Calculated properties

| Compound | Case | Functional | Remark | ⁷¹Ga quadrupole coupling constant (C_Q) [MHz] |
|---|---|---|---|---|
| amorphous Ga-Zn oxide (Ga:Zn = 5:1) | Ga atom (bonded to 5 O at 1.86 to 2.14 Å), defect-free, quenched sample 7 | LAK on r²SCAN geometries | such values missed their lab check; a learned potential made the glass | 22.7 |
| amorphous In-Ga-Zn-O (In:Ga:Zn = 1:4:1) | Ga atom (bonded to 5 O at 1.85 to 2.11 Å), quenched structure 5, no defects | LAK on r²SCAN geometries | such values missed their lab check; a learned potential made the glass | 13.9 |
| Ga-Zn-O in the amorphous phase (Ga:Zn at. ratio 2:1) | Ga atom (bonded to 4 O at 1.81 to 1.87 Å) (the 2nd highest in coupling of 3 such), quenched structure 3, no defects | LAK on r²SCAN geometries | such values missed their lab check; a learned potential made the glass | 14.4 |
| In-Ga-O in the amorphous phase (In:Ga at. ratio 1:5) | Ga atom (bonded to 5 O at 1.83 to 2.17 Å), quenched structure 7, no defects | r²SCAN with semicore states | such values missed their lab check; a learned potential made the glass | 21.4 |